First-principles data

model 2 of the a-SiO2/a-InGaZnO4 interface with a nearby O vacancy and added Cl, depth in a-InGaZnO4 = 1.2 Å, relative to interface 1 by HISS (remark: one site in one model; shallow levels aren't counted) => Fermi-level-independent charge state in the band gap of amorphous InGaZnO4 1 e